Simulation summary

Ti3AuIn2 [P4/mmm]
functional: SOGGA
E_f: -0.3 eV atom⁻¹

Al8IrRh5 [P2/m, No. 10]
functional: optB88-vdW
near-Fermi-level density of states (DOS, window half-width ≈ 0.4 eV): 0.422 states/eV per atom

AgAuBi2Sr2 [P-4m2, No. 115], uniaxially strained by -2% along [100]
functional: v2-sregTM
calculated E_gap: 0.0 eV

NbV2Sn6 [C222]
functional: revTPSS
remark: doubtful: it includes the strain energy of another functional's geometry
E_f: -0.1 eV atom⁻¹

Al6CoPtRh4 [P4/mmm, No. 123]
functional: PBEsol
cell volume per atom: 13 Å^3/atom

CrFe2Ru [P4mm, No. 99]
functional: LDA
remark: not the ground state
near-Fermi-level density of states (DOS, window half-width ≈ 0.2 eV): 1.255 states/eV per atom
avg. Fermi velocity vF: 2.235 10⁵ m/s
spin polarization P close to the Fermi level: -0.66 %
largest on-site spin moment: 2.349 μ_B

InNi2U [Fm-3m, No. 225], under biaxial strain of +2.4% in the (001) plane
functional: HSE06
remark: doubtful: the cells may be in different spin or electronic states, so their differences needn't come from the stated change
cell volume per atom: 17 Å^3/atom

Pd2PtYb [P4/mmm, No. 123], (001) plane strained biaxially by +1.6%, remaining dimensions unchanged
functional: SevenNet-0 (machine-learned potential)
E_strain: 6.950 meV atom⁻¹
mean in-plane normal stress in the tension-positive convention: 3.945 GPa

CsO4RbRe [I-4, No. 82]
functional: r2SCAN+rVV10
remark: doubtful
hole conductivity effective mass (directional harmonic mean): 8.136 m0

CuO4SnZn2 [Pmm2, No. 25]
functional: r2SCAN
near-Fermi-level density of states (DOS, window half-width ≈ 0.2 eV): 0.177 states/eV per atom
spin polarization P close to the Fermi level: -98.07 %
largest on-site spin moment: 0.648 μ_B

Hg2SeSn2Te3 [C2/m, No. 12]
functional: PBEsol
cell volume per atom: 28 Å^3/atom

Ga6AlAsSb6 [R3m]
functional: PET-OMAD-S (machine-learned potential)
Hill-averaged shear modulus GH: 27.44 GPa
Young's modulus (Voigt–Reuss–Hill average): 69.66 GPa
second-order elastic constant C11: 91.61 GPa
second-order elastic constant C12: 31.66 GPa
second-order elastic constant C13: 26.63 GPa
second-order elastic constant C33: 100.4 GPa